Calculated properties

| formula | space group | system | theory | remark | result |
|---|---|---|---|---|---|
| tetragonal rutile SnO₂ | - | cobalt replacing tin (Co_Sn), net spin moment: 3 μB for charge 0, 4 μB for charge -1, metastable defect configuration for charge 0 | HSE06 | a lower electronic state was found; such values missed their lab check | photoluminescence linewidth at 0 K for recombination of a conduction-band electron with the defect in charge state 0 0.58 eV |
| splitting of surface-bound SiHCl₃ into adsorbed SiCl₃ and one hydrogen adatom on the silicon-terminated (101̄2) face of NbSi₂ precovered with 6.5 bromine atoms per square nanometer | - | 1.53 nm² surface supercell | harmonic transition-state theory on RPBE//rev-vdW-DF2 | the surface itself rearranges; the barrier may be too high, as the path starts above the reactants' lowest state; the layer rearranges into a higher form than its reference, and a lower one may exist; may be too fast, as any rise to the separated fragments isn't counted; the reactant is unbound in this method, so this means little | decadic logarithm of the forward rate coefficient in s⁻¹ at 200 °C -13.1; decadic logarithm of the forward rate coefficient in s⁻¹ at 300 °C -8.8; decadic logarithm of the forward rate coefficient in s⁻¹ at 400 °C -5.8 |
| 4H-polytype SiC(0001) with every topmost Si atom bearing one OH | - | ordered monolayer of the aminosilane C11H19NSi (O-H* + R-SiMe2(NMe2) → O-SiMe2R* + HNMe2, R = benzyl), coverage 3.05 molecules nm⁻², 2 per surface cell | optB88-vdW on rev-vdW-DF2 geometries | this kind of calculation missed its lab check; on the hexagonally stacked one of this polytype's two terraces; such changes were mostly too negative; the uncoated slab has two close forms, which differ in work function | surface-dipole contribution to the work function change on coating (vacuum-level step, no band bending) -0.18 eV |
| cubic BN | - | silicon-oxygen pair (Si_B–O_N), charge state 0, Cs symmetry | PBEsol at r2SCAN's lattice | - | mean separation of the defect's oxygen atom from 2 neighbouring boron atoms 1.436 Å; Si–O bond length at the defect 1.693 Å |
| Au | Fm3̄m, No. 225 | chromium diffusion by exchange with a vacancy, on the Au sublattice, in a pair with one Au vacancy | PBEsol on r2SCAN geometries | not checked against measurements | migration energy for three-dimensional diffusion 1.02 eV; highest saddle-point energy for solute jumps, relative to the most stable solute–vacancy pair 1.02 eV; vacancy–solute binding energy, positive for attraction 0.01 eV |
| Ge dangling bond (O_3≡Ge•) near the nitrided GeO₂/Ge(001) interface | - | 5.1 Å into the amorphous GeO2 from interface 1, total charge 0, reaction: Ge• + HF → Ge-F + H | r2SCAN | one path at one site in one model; not checked against measurements | reaction energy at infinite separation of reactants and products 0.63 eV |
| amorphous In-Ga-Zn-O (In:Ga:Zn = 1:4:1) | - | O atom (bonded to 1 In and 2 Ga; 3.84 Å from the defect) at an O vacancy (charge 0; the missing O was bonded to 1 In and 3 Ga; nearest metals Ga at 1.5 Å, Ga at 2.0 Å, Ga at 2.4 Å, In at 2.5 Å and Ga at 3.2 Å) | r2SCAN | not checked against measurements; a learned potential made the glass; with the core hole its sign may differ | initial-state O 1s core-level binding energy shift relative to the O average in the defect-free film -0.51 eV; change in the atom's initial-state O 1s binding energy on introducing the defect 0.11 eV |
| Ni(PF₃)₄ adsorbed on the Al/Ni-terminated NiAl(110) surface | - | - | detailed balance with unit sticking on optB88-vdW//rev-vdW-DF2 | the same calculation in rev-vdW-DF2 missed its lab check on binding energies | log₁₀ of the desorption rate coefficient in s⁻¹ at 200 °C 10.9; log₁₀ of the desorption rate coefficient in s⁻¹ at 300 °C 11.9; log₁₀ of the desorption rate coefficient in s⁻¹ at 400 °C 12.6 |